{"compound": "YCuAl2", "space_group": "C2/m", "system": "V(Cu)⁰ (site 2 of 2), 36-atom cell, chemical potentials of the pure elements", "method": "DFT-PBEsol", "defect formation energy [eV]": 1.06}
{"compound": "Ta2Nb4CN5", "space_group": "C2/m", "system": "neutral C-on-N antisite (next to 5 Nb and 1 Ta), 36-atom cell, from the pure elements", "method": "DFT-HSE06", "remark": "doubtful: it includes the strain energy of another functional's geometry", "defect formation energy [eV]": 1.22}
{"compound": "SrMn2Sb2", "space_group": "P-3m1", "system": "S(Sb), 1 out of 12", "method": "DFT (LDA)", "calculated gap between filled and empty levels [eV]": 0.000}
{"compound": "CaLa2Zn (1 1 0) surface", "space_group": "P4mm", "system": "film thickness 12.9 Å", "method": "DFT-PBEsol", "work function [eV]": 2.94}
{"compound": "Ir2ZnAl (1 1 0) surface", "space_group": "Fm-3m", "system": "film thickness 6.3 Å", "method": "r²SCAN+SOC", "work function [eV]": 4.94}
{"compound": "CaYRhPd", "space_group": "F-43m", "system": "V(Ca)⁰, supercell of 32 atoms", "method": "DFT-r2SCAN", "density of states within about 0.4 eV of the Fermi level [states/eV per atom]": 0.448}
{"compound": "Y5Sc4In4", "space_group": "P-1", "system": "Hf(Sc), 1 out of 8", "method": "DFT-HSE06", "remark": "doubtful: it includes the strain energy of another functional's geometry", "substitution energy [eV]": 0.51}
{"compound": "SrY2F8", "space_group": "P4/mmm", "system": "S(F), 1 out of 24", "method": "r²SCAN+rVV10", "net spin moment of the cell [μB]": 1, "largest spin moment on one atom [μB]": 0.780}
{"compound": "Sc2Se", "space_group": "P6_3/mmc", "system": "Cl(Se), 1 out of 8", "method": "r²SCAN+SOC", "density of states within about 0.4 eV of the Fermi level [states/eV per atom]": 1.256}
{"compound": "CaAg2SnS4 (1 0 0) surface", "space_group": "I-42m", "system": "film thickness 9.2 Å", "method": "DFT-r2SCAN", "surface energy [J/m²]": 0.68}
{"compound": "BaSrPt", "space_group": "F-43m", "method": "DFT-HSE06", "remark": "doubtful: it includes the strain energy of another functional's geometry", "energy of formation [eV per atom]": -0.64}
{"compound": "Ba2CN2BrI", "space_group": "Cm", "system": "C(Br)⁰, 28-atom cell, chemical potentials of the pure elements", "method": "SevenNet-l3i5+D3(BJ) (machine-learned potential)", "defect formation energy [eV]": 8.54}
{"compound": "InNiF6 (10-10) surface", "space_group": "R-3", "system": "film thickness 4.4 Å", "method": "DFT-r2SCAN", "surface energy [J/m²]": 0.44}
{"compound": "inverse Heusler Mn2CoSb", "system": "Mn(Co)⁰, 32-atom cell, chemical potentials of the pure elements", "method": "DFT-PBEsol", "remark": "doubtful", "defect formation energy [eV]": 0.09}
{"compound": "Cd3HgSn2Si2P8", "space_group": "C2", "method": "DFT-PBEsol", "volume [Å³ per atom]": 23.0}
{"compound": "Cu2ZnSnSe4", "space_group": "I-42m", "system": "Zr substituting for Sn, 1 in 5", "method": "vdW-DF", "calculated gap between filled and empty levels [eV]": 0.094}
{"compound": "La2GeS5 (1 0 0) surface", "space_group": "Pbam", "system": "film thickness 11.6 Å", "method": "r²SCAN+rVV10", "work function [eV]": 5.66}
{"compound": "AgInPtO4", "space_group": "Imma", "system": "Ni(Ag), 1 out of 4", "method": "HISS", "remark": "doubtful: the moment doesn't fit the electron count, so bands are partly filled on this k-mesh", "calculated widest gap near the Fermi level [eV]": 2.333, "calculated gap between filled and empty levels [eV]": 0.000, "net spin moment of the cell [μB]": 2, "largest spin moment on one atom [μB]": 1.775}
{"compound": "Sn2Ge3Se4Te", "space_group": "Cm", "method": "DFT (LDA)", "remark": "doubtful: it includes the strain energy of another functional's geometry", "energy of formation [eV per atom]": -0.26}
{"compound": "Hf2NbAl", "space_group": "Cmcm", "method": "DFT-r2SCAN", "density of states within about 0.4 eV of the Fermi level [states/eV per atom]": 0.877}
{"compound": "Sb2AsS2", "space_group": "C2/m", "method": "DFT (LDA)", "density of states within about 0.4 eV of the Fermi level [states/eV per atom]": 0.049}
{"compound": "Ni2Cu13", "space_group": "P-1", "method": "vdW-DF2", "density of states within about 0.4 eV of the Fermi level [states/eV per atom]": 0.398}
{"compound": "CsNaC2", "space_group": "Pbcm", "system": "neutral C vacancy (5-fold site), 32-atom cell", "method": "DFT-r2SCAN", "remark": "doubtful: a label or description may not fit the structure that was computed", "net spin moment of the cell [μB]": 2}
{"compound": "Hf2TiInC", "space_group": "P2/m", "system": "Na(Hf), 1 out of 12", "method": "r²SCAN+SOC", "density of states within about 0.4 eV of the Fermi level [states/eV per atom]": 0.585}